Calculations on C31H16Br2N9 (P-1) (at 1.5 GPa) with r²SCAN+D3(BJ) (remark: without LO-TO splitting) yield a top optical phonon of 3294 cm⁻¹.
With DFT (r2SCAN), we obtain for ordered LaMg2.5Zn1.5 (C2, monoclinic) a mean distance from the Mg site to its first shell of neighbours of 2.825 Å.